First-principles data

[r²SCAN] AlMnFe2 (I4mm) (remark: without LO-TO splitting): highest phonon wavenumber at q = 0 (without LO–TO splitting) = 360 cm^-1
[r²SCAN] Co2NbScSb2 (Pmn21) (remark: without LO-TO splitting): highest phonon wavenumber at q = 0 (without LO–TO splitting) = 290 cm^-1
[r²SCAN] Ir2SrAs2 (I4/mmm) (remark: has imaginary modes; without LO-TO splitting): highest phonon wavenumber at q = 0 (without LO–TO splitting) = 265 cm^-1
[r²SCAN] TaInMg2O6 (R3) (remark: without LO-TO splitting): highest phonon wavenumber at q = 0 (without LO–TO splitting) = 772 cm^-1
[r²SCAN] CrB-type PdZr (remark: has imaginary modes; without LO-TO splitting): highest phonon wavenumber at q = 0 (without LO–TO splitting) = 184 cm^-1
[r²SCAN+U+rVV10] WVSe2S2 (P-6m2) (remark: without LO-TO splitting): highest phonon wavenumber at q = 0 (without LO–TO splitting) = 427 cm^-1
[r²SCAN] Nb14Ba4O23 (Cmmm) (remark: has imaginary modes; without LO-TO splitting): highest phonon wavenumber at q = 0 (without LO–TO splitting) = 639 cm^-1
[r²SCAN+U] BaMn2FeSi2O9 (C2) (remark: without LO-TO splitting): highest phonon wavenumber at q = 0 (without LO–TO splitting) = 1060 cm^-1
[r²SCAN+U] gadolinite-(Y) (FeBe2Y2Si2O10) (remark: without LO-TO splitting): highest phonon wavenumber at q = 0 (without LO–TO splitting) = 1024 cm^-1
[r²SCAN] Cr2N (dichromium nitride) (P-31m) (remark: without LO-TO splitting): highest phonon wavenumber at q = 0 (without LO–TO splitting) = 625 cm^-1
[r²SCAN] CaBe2N2 (I4/mcm) (remark: without LO-TO splitting): highest phonon wavenumber at q = 0 (without LO–TO splitting) = 1112 cm^-1
[r²SCAN+rVV10] SrGeS3 (C2/m) (remark: without LO-TO splitting): highest phonon wavenumber at q = 0 (without LO–TO splitting) = 443 cm^-1